First-principles data

## MgCu6Al (Amm2)
DFT-PBEsol results
atomic volume: 12.4 Å^3/atom

## Ti6NiAg3Al2 (I4mm)
DFT-r2SCAN results
atomic volume: 16.0 Å^3/atom

## NaLuSe2 (R-3m)
DFT-PBEsol results
atomic volume: 24.0 Å^3/atom

## Ni3Cu2Ga (Cmmm)
DFT-PBEsol results
atomic volume: 11.1 Å^3/atom

## W2Mo4NbCrC8 (Cm)
DFT-PBEsol results
atomic volume: 10.1 Å^3/atom

## half-Heusler TiNiGe (F-43m)
DFT (LDA) results
atomic volume: 14.3 Å^3/atom

## MoPtPd (Imm2)
EAM (force field) results
atomic volume: 15.5 Å^3/atom

## Ni7PdCu4Sn4 (Pmmm)
MACE-MPA-0 (machine-learned potential) results
atomic volume: 13.7 Å^3/atom